Computed values

DFT (r2SCAN) predicts that W₆PtRh in #123 (at a pressure of 3 GPa) has a (V − V_0)/V_0 of -0.937 %.
MACE-MPA-0 (machine-learned potential) gives ZrCr2SiC4 in P3m1 a C44 of 43.78 GPa, a Poisson's ratio (Hill) of 0.350, a polycrystalline longitudinal elastic wave velocity v_l of 6.566 km/s, a transverse acoustic velocity v_T in polycrystalline form of 3.152 km/s and a Debye temperature from elastic wave velocities of 469.5 K.